First-principles data

| Formula | Symmetry | Theory | Transverse sound velocity vt of the polycrystalline aggregate [km/s] | Elastic-constant Debye temperature TD [K] |
|---|---|---|---|---|
| VMo2P3 | R32 | PET-OMAD-S (machine-learned potential) | 4.239 | 585.7 |
| Ba2Ga3Si3In2 | C2, #5 | PET-OMat-S (machine-learned potential) | 1.705 | 195.9 |
| LaHTeS | Pm, #6 | PBEsol | 1.716 | 195.1 |
| Al7NAs6 | R3, #146 | PBEsol | 3.393 | 411.7 |
| ReCoB2 | Amm2, #38 | HSEsol | 3.599 | 582.9 |
| Nb2Co3NiSi4 | C222, #21 | SevenNet-0 (machine-learned potential) | 2.258 | 324.3 |
| AlIn2Se2S2 | C2/m | PET-OMat-S (machine-learned potential) | 2.405 | 279.9 |
| Ba2La2O2Se2S | C2/m, #12 | SevenNet-0 (machine-learned potential) | 1.832 | 201.2 |
| NaIH6 | R-3m | HSE06 | 1.270 | 159.9 |
| Au4Se4BrCl3 | P1 | rVV10 | 1.165 | 128.9 |
| L11-ordered AuCu | - | PBEsol | 1.585 | 219.2 |
| Ba6BiSb2Br3 | C2/m, #12 | SevenNet-0 (machine-learned potential) | 1.796 | 172.4 |
| Mg6CdO7 | Immm, #71 | PBEsol | 4.863 | 745.3 |
| Cs4Bi3SbN4 | Cm, #8 | PET-OMAD-S (machine-learned potential) | 1.125 | 110.9 |
| Li2Al2SeTe3 | C2, #5 | PBEsol | 1.852 | 203.9 |
| InGa3AlN5 | R3m | PBEsol | 3.919 | 568.3 |
| TaNiCo3Cu | R3m, #160 | MACE-MPA-0 (machine-learned potential) | 2.716 | 394.7 |
| MoCo2NiAl2 | I4mm, #107 | SevenNet-l3i5 (machine-learned potential) | 3.089 | 446.5 |
| La2Ti4Co3Ir | Amm2 | PET-OMat-S (machine-learned potential) | 1.838 | 233.4 |
| Cs3K3BrCl2I3 | Cm, #8 | PBEsol | 1.340 | 127.4 |
| KRb3Zn2Se4 | Cm, #8 | MACE-MPA-0+D3(BJ) (machine-learned potential) | 1.358 | 145.4 |
| In3AlP3Sb | R3m | PBEsol | 2.551 | 285.7 |
| Sc2InYN4 | C2/m, #12 | PBEsol | 4.558 | 651.2 |
| Zn3SSeTe | Imm2, #44 | PBEsol | 2.319 | 271.4 |